First-principles data

Li2AuGa in F-43m, (110) surface, 8.7 Å film; AM05; density of states within about 0.2 eV of the Fermi energy 0.281 states/eV per atom
monoclinic BiSbSeTe₂ in Cm, neutral vacant Te site (site 2 of 4), 30-atom cell, μ_i = μ_i(pure element); revPBE+D3(BJ) (remark: doubtful: it includes the strain energy of another functional's geometry); formation energy E_f 1.97 eV
orthorhombic ZrHf₃O₈ in Pmm2, substitutional N impurity at the O site (site 3 of 6), 6.25% N doping; PBEsol; cell length a 3.573 Å; unit-cell parameter b 7.237 Å; cell length c 5.131 Å; ⟨d_NN⟩ (dopant site, 2-fold coordination) 2.078 Å; per-atom volume change ΔV/V_0 0.611 %
monoclinic AlGa₂In₃P₆ in Cm; HSE06@PBE; computed largest E_g near the Fermi energy 1.531 eV; computed E_LUMO − E_HOMO 1.531 eV
CdZnS2 in P3m1, Sb substituting for Cd, 25% Sb; mBJ; largest atomic spin magnetic moment 0.277 μ_B
Pt5InAs in P4/mmm, neutral As-on-In antisite, 28-atom cell, from the pure elements; PBE; formation energy E_f 1.85 eV
cubic LiNa₃O₂ in Pn3̄m; PBEsol+D3(BJ); volume per atom 12.3 Å^3/atom
rhombohedral InTlLi₅ in R3m, substitutional Sn impurity at the Tl site, 1/4 substitution; PBE+D3(BJ); density of states within about 0.4 eV of the Fermi energy 0.304 states/eV per atom